CdCN2 in I-42d, (110) surface, 13.8 Å film by DFT-LDA -> calculated minimum direct energy gap 2.537 eV
BeAg2SnS4 in I-4, (100) surface, 14.1 Å film by HSE06 hybrid DFT -> calculated minimum direct energy gap 2.478 eV
Li5NBr2 in Immm, (010) surface plane, 9.0 Å slab by DFT (PBEsol) -> calculated minimum direct energy gap 1.366 eV
strontium magnesium zinc fluoride (SrMgZn2F8) in Cmmm, (010) surface plane, 10.6 Å slab by vdW-DF -> calculated minimum direct energy gap 4.780 eV